First-principles data

Calculations on an InN(11-20) (P6$_{3}$mc)/TiCoSb(110) (F-43m) junction with r²SCAN+rVV10 yield a work of separation of 2.17 J m⁻², a minimum distance across the interface d$_{min}$ of 1.82 angstrom and an interfacial dipole of 0.289 eV.
Calculations on a TaN(11-20) (P-6m2)/C(111) (Fd-3m) junction with r²SCAN+rVV10 yield a minimum distance across the interface d$_{min}$ of 1.65 angstrom.
Calculations on an AgInS$_{2}$(101) (I-42d)/CuInSe$_{2}$(101) (I-42d) junction with r²SCAN+rVV10 yield a work of separation of 1.23 J m⁻², a minimum distance across the interface d$_{min}$ of 2.28 angstrom and an interfacial dipole of 0.237 eV.
Calculations on a Cu$_{2}$ZnSnSe$_{4}$(001) (I-4)/In$_{2}$S$_{3}$(001) (I4$_{1}$/amd) junction with r²SCAN+rVV10 yield a work of separation of 0.866 J m⁻², a minimum distance across the interface d$_{min}$ of 2.27 angstrom and an interfacial dipole of 0.0665 eV.
With r²SCAN+rVV10, we obtain for P4132 Nb3Al2C(100) on Pna21 CdP2(010) (remark: this method failed a lab check: work of separation) a work of separation of 2.29 J m⁻².
With r²SCAN+rVV10 with HSE06 band edges, we obtain for F-43m YNiSb(110) on Fd-3m Si(110) a valence band offset of YNiSb with respect to Si of 0.317 eV and a conduction band offset of YNiSb with respect to Si of -0.398 eV.
With r2SCAN, we obtain for Ti6AlSn [P21/m] (no spin) a ΔE$_{f}$ of -0.31 eV per atom.
With r²SCAN+rVV10, we obtain for Pd(001) in contact with rutile-type GeO$_{2}$(110) (remark: this method failed a lab check: a work of adhesion's change between two substrates) a work of separation of 1.42 J m⁻², a W$_{ad}$ (capped at 2γ_metal) of 1.42 J m⁻² and a contact angle θ of 109 degrees.